* vacancy-compensated Ca-doped Hf0.5Zr0.5O2 in the antipolar Pbca structure, 3.12% Ca on cation sites, 1.56% V_O on O sites, on a (111) polar-phase template at +3% epitaxial strain, in its own energetically favored orientation, one Zr16Hf15CaO63 quasirandom configuration: r²SCAN+rVV10 effective coordination number of calcium 6.2, average bond distance of Ca to its bonded neighbors 2.357 angstrom, effective coordination number of hafnium 6.6, average bond distance of Hf to its bonded neighbors 2.145 angstrom, effective coordination number of zirconium 6.6, average bond distance of Zr to its bonded neighbors 2.164 angstrom
* antipolar orthorhombic (Pbca) HfO2 with Ca on 3.12% of the cation sites and compensating vacancies on 1.56% of the O sites, clamped to the polar phase's (001) plane at 0% biaxial strain, in its own lowest orientation, one quasi-random Hf31CaO63 cell: r²SCAN+rVV10 effective coordination number of calcium 6.0, average bond distance of Ca to its bonded neighbors 2.302 angstrom, effective coordination number of hafnium 6.7, average bond distance of Hf to its bonded neighbors 2.133 angstrom, effective coordination number of oxygen 3.4, average bond distance of O to its bonded neighbors 2.134 angstrom